Calculated properties

crystal & symmetry & functional & volume per atom [Å³/atom] \\
\hline
monoclinic B2O4Zn & C2/c & r²SCAN & 8.0 \\
Ni2(SO4)3 & C2/c & r²SCAN+U & 11.8 \\
Ag2PSe5 & P1 & r²SCAN+rVV10 & 24.5 \\
tetragonal W$_3$V$_4$Ti & P4/mmm & r²SCAN & 14.6 \\
TiTa3Mo & Cm & r²SCAN & 17.3 \\
Zr3MnPd12 & P4/mmm & r²SCAN & 15.7 \\
hexagonal Zr$_3$HfMg$_3$ & P6$_3$/m & r²SCAN & 22.5 \\
Cs2OsCl6 & I4/mmm & r²SCAN+rVV10 & 28.9 \\